gallium nitride (GaN), substitutional Fe on the Ga site paired with substitutional In on the Ga site, charge 0, spin 5/2, about Cs symmetry, nucleus: Ga with 4 N at 1.94 to 1.96 Å, 3.19 Å from the atom with the most spin, mean of 2 alike by PBEsol on HSE06 geometries (remark: the isotropic part lacks core polarization) => gallium-69 contact hyperfine constant 9.81 MHz, axial hyperfine coupling constant b of ⁶⁹Ga (with A∥ = a + 2b) 1.21 MHz